Simulation summary

Within PET-MAD-S 1.6 (machine-learned potential), hexagonal tin nitride (Sn3N4) (P6_3/m) (at a pressure of 20 GPa) is found to have a volume of 15 Å³ per atom.
Within LAK, cubic LiIn (Pm-3m) is found to have a mean Fermi velocity of 13.12 10⁵ m/s.
tetragonal Hf3ZrO8 (P-4m2) was studied in GGA-PBEsol, where its energy of formation equals -3.6 eV per atom.
rhombohedral TaAsCl (R3m) (under +2.4% shear between [1-100] and [0001]) was studied in PBE+D3(BJ), where its mean distance to the nearest neighbour equals 2.578 Å, its shortest distance from Cl to its first shell of neighbours equals 2.509 Å and its longest distance from Cl to its first shell of neighbours equals 2.512 Å.